DFT results

PET-OMat-S (machine-learned potential) predicts that orthorhombic Lu2Ir5B4 (Fmmm) has a minimum optical phonon frequency ω_min at the Γ point (imaginary modes negative) of 31.99 cm⁻¹.
SOGGA gives cubic VMoMnGe (F-43m) (remark: not the ground state) a minimum optical phonon frequency ω_min at the Γ point (imaginary modes negative) of 172.6 cm⁻¹.
PBEsol predicts that hexagonal Ga4SiC4 (P6_3mc) has a minimum optical phonon frequency ω_min at the Γ point (imaginary modes negative) of 51.43 cm⁻¹.
PET-MAD-S 1.6 (machine-learned potential) predicts that Y2ScAlN4 (Pmmm) has a minimum optical phonon frequency ω_min at the Γ point (imaginary modes negative) of -311.2 cm⁻¹.
r²SCAN predicts that tetragonal MoNi5Si6 (P4mm) has a minimum optical phonon frequency ω_min at the Γ point (imaginary modes negative) of 94.80 cm⁻¹.
PBEsol predicts that tetragonal Ta4Au (I4/m) has a minimum optical phonon frequency ω_min at the Γ point (imaginary modes negative) of 100.9 cm⁻¹.
MACE-MPA-0 (machine-learned potential) gives rhombohedral Mn2PdNiSb2 (R3m) a minimum optical phonon frequency ω_min at the Γ point (imaginary modes negative) of 68.96 cm⁻¹.
PET-OMat-S (machine-learned potential) predicts that Hf8Pd4As3P (Cm) has a minimum optical phonon frequency ω_min at the Γ point (imaginary modes negative) of 56.49 cm⁻¹.
MACE-MPA-0 (machine-learned potential) predicts that rhombohedral CuSb2PtO6 (R3) has a minimum optical phonon frequency ω_min at the Γ point (imaginary modes negative) of 78.49 cm⁻¹.
PET-OMat-S (machine-learned potential) gives tetragonal Mn2SnSe4 (I-42m) (remark: doubtful: it relaxed to a cell whose proportions differ from the given one's by over 8%) a minimum optical phonon frequency ω_min at the Γ point (imaginary modes negative) of 62.82 cm⁻¹.
PET-OMat-S (machine-learned potential) predicts that monoclinic MoTa2Se4 (C2/m) has a minimum optical phonon frequency ω_min at the Γ point (imaginary modes negative) of 82.87 cm⁻¹.
PET-OMat-S (machine-learned potential) predicts that orthorhombic B3AlN4 (Amm2) has a minimum optical phonon frequency ω_min at the Γ point (imaginary modes negative) of 307.2 cm⁻¹.
PET-OMat-S+D3(BJ) (machine-learned potential) gives monoclinic Cu3ScAl2Se6 (C2) a minimum optical phonon frequency ω_min at the Γ point (imaginary modes negative) of 36.32 cm⁻¹.
r2SCAN+D3(BJ) gives triclinic C7H9NO6S (P-1) (at 1.5 gigapascals) a minimum optical phonon frequency ω_min at the Γ point (imaginary modes negative) of 55.53 cm⁻¹.
r²SCAN predicts that scheelite-type RbReO4 (+1% (100) biaxial strain) has a minimum optical phonon frequency ω_min at the Γ point (imaginary modes negative) of 43.69 cm⁻¹, a one-third of the trace of the high-frequency dielectric tensor of 2.550 and an orientationally averaged refractive index in the long-wavelength limit of 1.597.
PET-OMat-S (machine-learned potential) gives hexagonal Ni2Cu2InSn (P-6m2) a minimum optical phonon frequency ω_min at the Γ point (imaginary modes negative) of 14.37 cm⁻¹.
PET-OMat-S (machine-learned potential) gives PdAu2Fe4 (Cmmm) a minimum optical phonon frequency ω_min at the Γ point (imaginary modes negative) of 22.69 cm⁻¹.
PBEsol predicts that monoclinic Lu2ScAlO6 (C2/m) has a minimum optical phonon frequency ω_min at the Γ point (imaginary modes negative) of -69.02 cm⁻¹, a one-third of the trace of the high-frequency dielectric tensor of 4.531 and an orientationally averaged refractive index in the long-wavelength limit of 2.128.
PBEsol gives orthorhombic CaLaGaSn (Amm2) a minimum optical phonon frequency ω_min at the Γ point (imaginary modes negative) of 79.82 cm⁻¹.
MACE-MPA-0 (machine-learned potential) gives monoclinic Rb4ZnCdGeSn (Cm) a minimum optical phonon frequency ω_min at the Γ point (imaginary modes negative) of 33.87 cm⁻¹.
PET-OMat-S (machine-learned potential) gives cubic LuMn6Se8 (Fm-3m) (remark: not the ground state) a minimum optical phonon frequency ω_min at the Γ point (imaginary modes negative) of 25.28 cm⁻¹.
r²SCAN gives MgZrPt (P-62m) a minimum optical phonon frequency ω_min at the Γ point (imaginary modes negative) of 81.05 cm⁻¹.
PBEsol predicts that cubic TaIrCoZn (F-43m) has a minimum optical phonon frequency ω_min at the Γ point (imaginary modes negative) of 167.7 cm⁻¹.
PET-OMat-S (machine-learned potential) predicts that cubic NiCr2S4 (Fd-3m) has a minimum optical phonon frequency ω_min at the Γ point (imaginary modes negative) of -58.18 cm⁻¹.